First-principles data

Mg3Hf2 in R-3m was studied in GGA-PBEsol, where its cell volume per atom equals 22.2 Å³ per atom. A (11-20)-oriented surface of SrIrNiZn in R3m (t_film = 8.4 Å) was studied in GGA-PBEsol, where its surface energy equals 1.47 J/m^2. Within HSE, V2Au in Fmmm is found to have a computed electronic band gap of 0.00 eV. Within PBEsol+DMFT, Na2TiNi2S4 in P-1 is found to have a maximum dynamically screened moment of a d shell in the paramagnetic state of 0.238 μB and a largest equal-time local magnetic moment of any d shell of 1.501 μB. Within r2SCAN+SOC, YZrN2 in R-3m is found to have a density of electronic states g(E) within roughly 0.2 eV on either side of the Fermi level of 0.233 states/eV per atom and a Fermi-surface average of v_F of 8.387 10⁵ m/s. Within SOGGA11, a neutral V vacancy in VFe2Pt9 in P4/mmm (48-atom cell, from the pure elements) (remark: doubtful: it includes the strain energy of another functional's geometry) is found to have a formation energy E_f of 2.39 eV. ScZrPtPd in F-43m was studied in GGA-PBEsol, where its bulk modulus B equals 154 GPa. A Ti-for-Nb substitution (Ti_{Nb}) in NbAu2 in P6/mmm (1-in-9 replacement) was studied in r2SCAN+SOC, where its density of electronic states g(E) within roughly 0.4 eV on either side of the Fermi level equals 0.342 states/eV per atom. A neutral Cu monovacancy (V_{Cu}) (7-fold site) in YCu3Ga2 in P63/mmc (supercell size: 36 atoms) was studied in mBEEF, where its density of electronic states g(E) within roughly 0.4 eV on either side of the Fermi level equals 0.429 states/eV per atom. Within r2SCAN+D3(BJ), a Sb-for-Bi substitution (Sb_{Bi}) (site 2 of 2) in Ag2Bi2O2SSe in P4mm (1-in-8 replacement) is found to have a cell length a of 3.936 Å, a unit-cell parameter c of 9.299 Å, a doped-site bond distance d_avg, averaged over the 4 nearest neighbours of 2.165 Å and a relative change in mean atomic volume of -0.549 %. Within rev-vdW-DF2, a neutral Sn monovacancy (V_{Sn}) (site 2 of 2) in Ba2Sn3S8 in C2/m (26-atom supercell, referenced to the pure elements) (remark: doubtful: it includes the strain energy of another functional's geometry) is found to have a formation energy E_f of 1.87 eV. Within HSE, the (001) surface of LuNiAl2 in Cmcm (16.9 Å film) is found to have a density of electronic states g(E) within roughly 0.2 eV on either side of the Fermi level of 0.390 states/eV per atom. Within optPBE-vdW, the (110) surface of AuZnGe in F-43m (6.4 Å film) is found to have a density of electronic states g(E) within roughly 0.2 eV on either side of the Fermi level of 0.330 states/eV per atom. Rb3Mn2Br7 in I4/mmm was studied in PET-OMat-S (machine-learned potential) (remark: not the ground state), where its formation energy equals -1.42 eV/atom. W substituting for Si in K2NiF4-type Ca2SiO4 in I4/mmm (1 in 5) was studied in r²SCAN (remark: doubtful: two programs disagree under PBEsol), where its maximum local spin moment equals 0.990 μB. A neutral Al vacancy (site 3 of 3) in InGa3Al3Sb7 in P1 (28-atom cell) was studied in LDA, where its computed electronic gap between occupied and empty levels equals 0.000 eV. Within HSE, the (11-20) surface of SrGa5 in P6/mmm (11.4 Å film) is found to have an E_vac − E_F of 3.31 eV. A (11-20)-oriented surface of sodium hydrosulfide (NaHS) in R3m (t_film = 11.1 Å) was studied in r²SCAN, where its electron affinity equals 1.81 eV. Within r2SCAN+rVV10, Si substituting for Ge (8-fold site) in Ca5Ge3O in Fmmm (1 in 12) is found to have a density of electronic states g(E) within roughly 0.4 eV on either side of the Fermi level of 0.522 states/eV per atom. Within HSE, Cd5ZnS4Se2 in P1 is found to have a computed widest band gap in the vicinity of the Fermi level of 1.934 eV and a computed electronic gap between occupied and empty levels of 1.934 eV. Fe substituting for Mn in FrRbMnF5 in Pmmm (1 in 4) was studied in r²SCAN, where its substitution energy E_sub equals 1.09 eV. Within r2SCAN+D3(BJ)-ATM, a (1 1 0)-oriented surface of lithium gallate (LiGaO2) in I-42d (t_film = 6.3 Å) is found to have an electron affinity of 3.26 eV. A Sb-for-Sn substitution (Sb_{Sn}) (next to 2 Bi, 6 Sc and 4 Sn) in Sc2Sn3Bi in I41/amd (1-in-12 replacement) was studied in GGA-PBEsol (remark: doubtful: it relaxed to a cell whose proportions differ from the given one's by over 8%), where its density of electronic states g(E) within roughly 0.4 eV on either side of the Fermi level equals 0.484 states/eV per atom. Within HSE, orthorhombic strontium stannate in Pnma is found to have a computed widest band gap in the vicinity of the Fermi level of 3.554 eV and a computed electronic gap between occupied and empty levels of 3.554 eV. Measurements on it find an optical gap of 4.06 eV (perovskite). Mg2LaAu4Zn in R-3m was studied in HSEsol, where its computed electronic band gap equals 0.00 eV. A neutral Sn monovacancy (V_{Sn}) in Cd3SnTe4 in I-42m (32-atom supercell, referenced to the pure elements) was studied in MACE-MPA-0 (machine-learned potential), where its formation energy E_f equals 0.19 eV. BaOsTeO6 in P312 was studied in GGA-PBEsol, where its maximum local spin moment equals 1.515 μB. PbGe2F6 in C2/m was studied in r²SCAN, where its formation energy equals -2.32 eV/atom. Within optPBE-vdW, a neutral Ba self-interstitial (Ba_{i}) in BaZn2Bi2 in I4/mmm (25-atom supercell, referenced to the pure elements) (remark: doubtful: it includes the strain energy of another functional's geometry) is found to have a formation energy E_f of 2.27 eV. A (1 0 0)-oriented surface of Al6PAs5 in C2 (t_film = 6.0 Å) was studied in HSE, where its ionisation energy equals 5.95 eV. Within HSE, a (0 0 1)-oriented surface of Ba8AuIn2 in C2/m (t_film = 22.7 Å) (remark: doubtful: the cells may differ in a second way, such as a distortion that only some of them made, so their differences needn't come from the stated change) is found to have an E_vac − E_F of 2.13 eV. Ba2SrB2O6 in C2/m was studied in HSE, where its computed widest band gap in the vicinity of the Fermi level equals 5.345 eV and its computed electronic gap between occupied and empty levels equals 5.345 eV.